DFT results

* Cr-Co compound CrCo<sub>5</sub> in Cm, monoclinic: MACE-MPA-0 (machine-learned potential) V/N 10.8 Å^3/atom
* indium gallium aluminum phosphide InGa<sub>5</sub>AlP<sub>7</sub> in Imm2, orthorhombic, Cd replacing Ga (CdGa) (site 3 of 5), 1 in 10: DFT (PBEsol) theoretical largest spacing between adjacent energy levels near the Fermi level 1.011 eV, theoretical HOMO-LUMO gap 0.000 eV
* orthogersdorffite (NiAsS), (010) facet, 11.2 Å film: DFT (PBEsol) (remark: doubtful: a label or description may not fit the structure that was computed) work function φ 4.88 eV
* cesium indium chromium iodide Cs<sub>2</sub>InCrI<sub>6</sub> in Fm-3m, cubic, (110) facet, 16.6 Å film: HISS (remark: not the ground state) net magnetization 0.30 Bohr magnetons per atom